Calculated properties

InGaZnO₄ in the amorphous phase, O vacancy holding one H (charge 0; as H on metal; the missing O was bonded to 1 Ga and 3 Zn; nearest metals Zn at 1.7 Å, Zn at 1.9 Å, Ga at 2.1 Å, Zn at 2.2 Å and In at 3.4 Å) by r2SCAN meta-GGA (remark: not checked against measurements; a learned potential made the glass; it may ionize in a larger cell; this form is never the stable one in HSE06) => second-moment width √M2 of the full In, Ga and H ESR hyperfine envelope 23.2 mT, rms width of the whole ESR spectrum from In, Ga and H hyperfine coupling with the dominant nucleus omitted 11.4 mT, normalized participation ratio of the spin density (~170-atom cell) 0.064